Simulation summary

Ag2CoBr4 in I-42m by r2SCAN+U+rVV10 -> volume per atom 27 Å³ per atom
Y3Os4Si12 in No. 64 by r2SCAN -> volume per atom 16 Å³ per atom